Task: estimate the RPBE result for a (001) slab of Ba$_3$Nb$_2$O$_7$ (space group I4/mmm) (slab: large).
Answer: H adsorption energy (RPBE) -0.11 eV

Task: estimate the RPBE result for hexagonal C40 TiSi$_2$ (remark: −0.26 eV on another face).
Answer: H adsorption energy (RPBE) -0.03 eV

Q: What does RPBE give for a (001) slab of NiPb (space group P4/nmm)?
A: The H adsorption energy (RPBE) is -0.10 eV.

Q: What does RPBE give for a (001) slab of Ta$_2$W$_2$Co$_2$PbSn (space group Pmm2)?
A: The H adsorption energy (RPBE) is -0.96 eV.

Task: estimate the RPBE result for a (311) slab of FeNiB (space group Fmmm).
Answer: H adsorption energy (RPBE) -0.42 eV, RPBE-calculated adsorption energy E$_{ads}$ for OH -0.29 eV and H adsorption energy minus OH adsorption energy (RPBE) -0.13 eV

Task: estimate the RPBE result for a (0001) slab of MgPd$_2$Pb$_2$ (space group P$\bar{3}$m1) (slab: large) (remark: relaxed again to a c axis 7% longer than its try's).
Answer: H adsorption energy (RPBE) 0.18 eV, RPBE-calculated adsorption energy E$_{ads}$ for CO -0.32 eV and H adsorption energy minus CO adsorption energy (RPBE) 0.50 eV

Task: estimate the RPBE result for a (210) slab of Zn$_4$NiS$_5$ (space group I$\bar{4}$) (remark: relaxed again into space group C2).
Answer: H adsorption energy (RPBE) 0.11 eV

Task: estimate the RPBE result for the (0001) surface of BaPd3Al2 (space group P6/mmm).
Answer: H adsorption energy (RPBE) -0.20 eV

Q: What does RPBE give for a (11$\bar{2}$0) slab of HgMo$_3$Te$_3$ (space group P6$_3$/m)?
A: The H adsorption energy (RPBE) is 0.70 eV, the RPBE-calculated adsorption energy E$_{ads}$ for OH is 1.39 eV and the H adsorption energy minus OH adsorption energy (RPBE) is -0.69 eV.

Q: What does RPBE give for the (100) surface of Ca3AuN (space group Pm-3m)?
A: The H adsorption energy (RPBE) is -0.82 eV, the N adsorption energy (RPBE) is -0.52 eV and the RPBE adsorption energy difference E$_{ads}$(H) − E$_{ads}$(N) is -0.30 eV.

Q: What does RPBE give for a (010) slab of Zr$_3$Sn (space group Cmcm) (slab: large)?
A: The H adsorption energy (RPBE) is 0.14 eV.

Q: What does RPBE give for the (100) surface of rock-salt TiC (space group Fm-3m) (slab: large)?
A: The H adsorption energy (RPBE) is -0.39 eV.

Task: estimate the RPBE result for LiRuGaSn (space group F-43m).
Answer: H adsorption energy (RPBE) -0.22 eV

Task: estimate the RPBE result for a (110) slab of Cu$_2$TiAl (space group Fm$\bar{3}$m).
Answer: H adsorption energy (RPBE) -0.51 eV

Task: estimate the RPBE result for the (10-10) surface of Ni5ZnGe3 (space group P63/mcm) (slab: large).
Answer: H adsorption energy (RPBE) -0.35 eV, S adsorption energy (RPBE) -0.99 eV and RPBE adsorption energy difference E$_{ads}$(H) − E$_{ads}$(S) 0.64 eV

Q: What does RPBE give for the (010) surface of BaSrGe3 (space group Cmcm)?
A: The H adsorption energy (RPBE) is 0.19 eV.

Q: What does RPBE give for a (001) slab of Cr$_4$GaB$_4$ (space group Immm)?
A: The H adsorption energy (RPBE) is -0.26 eV, the S adsorption energy (RPBE) is -0.86 eV and the RPBE adsorption energy difference E$_{ads}$(H) − E$_{ads}$(S) is 0.60 eV.

Task: estimate the RPBE result for a (001) slab of IrNb$_3$Mo$_2$Te$_8$ (space group P1) (slab: large).
Answer: H adsorption energy (RPBE) -0.25 eV, S adsorption energy (RPBE) -0.95 eV and RPBE adsorption energy difference E$_{ads}$(H) − E$_{ads}$(S) 0.70 eV

Task: estimate the RPBE result for the (0001) surface of CaNi5Pt42 (space group P-6m2).
Answer: H adsorption energy (RPBE) -0.47 eV, RPBE-calculated adsorption energy E$_{ads}$ for OH 0.15 eV and H adsorption energy minus OH adsorption energy (RPBE) -0.62 eV

Task: estimate the RPBE result for a (010) slab of LaGe (space group Cmcm) (slab: large).
Answer: H adsorption energy (RPBE) -0.39 eV

Q: What does RPBE give for a (0001) slab of Ir$_5$Pt$_6$Cu$_4$ (space group P$\bar{3}$m1) (slab: large)?
A: The H adsorption energy (RPBE) is -0.21 eV, the RPBE-calculated adsorption energy E$_{ads}$ for OOH is 4.46 eV and the H adsorption energy minus OOH adsorption energy (RPBE) is -4.67 eV.

Q: What does RPBE give for a (010) slab of TaNb$_3$N$_5$ (space group Cm)?
A: The H adsorption energy (RPBE) is 0.10 eV.

Task: estimate the RPBE result for a (0001) slab of Zr$_{11}$PdAu$_3$C$_{10}$ (space group P$\bar{3}$) (slab: large).
Answer: H adsorption energy (RPBE) 0.01 eV, RPBE-calculated adsorption energy E$_{ads}$ for OH 1.23 eV and H adsorption energy minus OH adsorption energy (RPBE) -1.22 eV

Task: estimate the RPBE result for a (10$\bar{1}$1) slab of GaRh$_{12}$Sb$_{11}$Se$_{12}$ (space group P3).
Answer: H adsorption energy (RPBE) -0.04 eV

Task: estimate the RPBE result for a (001) slab of Fe$_3$Pt (space group P4/mmm) (slab: large).
Answer: H adsorption energy (RPBE) -0.26 eV, N adsorption energy (RPBE) -1.17 eV and RPBE adsorption energy difference E$_{ads}$(H) − E$_{ads}$(N) 0.92 eV

Q: What does RPBE give for the (001) face of Ti4PdZnGa10 (space group #47)?
A: The H adsorption energy (RPBE) is 0.35 eV.

Q: What does RPBE give for a (111) slab of Pt$_7$Te (space group Fm$\bar{3}$m)?
A: The H adsorption energy (RPBE) is -0.42 eV.

Q: What does RPBE give for the (001) surface of HfGeAs (space group P4/nmm) (slab: large)?
A: The H adsorption energy (RPBE) is -0.22 eV, the RPBE-calculated adsorption energy E$_{ads}$ for OH is 0.32 eV and the H adsorption energy minus OH adsorption energy (RPBE) is -0.55 eV.

Q: What does RPBE give for Cu$_7$Ga$_8$Se$_{16}$ (space group P$\bar{4}$) (remark: −0.48 eV on another face)?
A: The H adsorption energy (RPBE) is -0.15 eV.

Task: estimate the RPBE result for a (111) slab of Pd$_5$Si$_2$ (space group C2/c).
Answer: H adsorption energy (RPBE) -0.17 eV

Q: What does RPBE give for a (010) slab of AgCoSbTe$_3$ (space group P2$_1$) (slab: large)?
A: The H adsorption energy (RPBE) is 0.05 eV, the Cl adsorption energy (RPBE) is -0.42 eV and the RPBE adsorption energy difference E$_{ads}$(H) − E$_{ads}$(Cl) is 0.47 eV.

Task: estimate the RPBE result for a (11$\bar{2}$1) slab of WC-type RuB.
Answer: H adsorption energy (RPBE) -0.35 eV